DFT results

According to r2SCAN, Sr4YSc7O16 (Pm, no. 6) has an E_f of -3.65 eV atom⁻¹.
At the PET-MAD-S 1.6 (machine-learned potential) level, Au3CuAg2 (C2/m) shows an E_f of -0.02 eV atom⁻¹.
At the HSE06 level, PbAl2HfSe6 (R-3, no. 148) shows an E_f of -1.02 eV atom⁻¹.
According to rVV10, Pt3SO5 (R3) has an E_f of -0.56 eV atom⁻¹.